r²SCAN+rVV10 run on polar Pca2_1 Hf₀.₅Zr₀.₅O₂(001) slab between the (110) faces of two molybdenum electrodes shorted together, 8 cation planes thick, ordered alloy, bcc Mo strained to fit the film, abrupt single-domain model, polarization counted from cubic fluorite, with 1 O added for each outermost cation at its top interface, polarized away from the top interface, at the interface that the polarization points toward (remark: not checked against measurements; the film reconstructed here) finished: area-normalised count of contacts from film zirconium to electrode molybdenum = 13.9 per nm², closest Zr(film)···Mo(electrode) contact = 2.80 angstrom, average Zr(film)–Mo(electrode) contact distance = 3.19 angstrom